With DFT (r2SCAN), we obtain for LiHfCoGe [F4̄3m] an atomic volume of 13.4 A^3/atom. Calculations on Ru₄Zn₃Sn [I4/mmm] with DFT (LDA) yield an atomic volume of 13.6 A^3/atom. With DFT-PBEsol, we obtain for CaYSe₂ [R3̄m] (+3% biaxial strain in the (0001) plane) an atomic volume of 24.6 A^3/atom. Calculations on Pb₄ZnS₃Se₂ [I4mm] with PET-OMat-S (machine-learned potential) yield an atomic volume of 26.8 A^3/atom. With DFT (LDA), we obtain for alpha-N [Pa3̄] (started as Pa-3) an atomic volume of 17.1 A^3/atom. Calculations on SnW2O8 [P-3m1] with r2SCAN+D3(BJ) yield an atomic volume of 15.6 A^3/atom. With DFT-PBEsol, we obtain for Fe₂Ni [P3̄m1] (-1% biaxial strain in the (11-20) plane) an atomic volume of 10.8 A^3/atom. With DFT (r2SCAN), we obtain for Mg2Mn2S3Se [R3m] (remark: not the ground state) an atomic volume of 23.2 A^3/atom.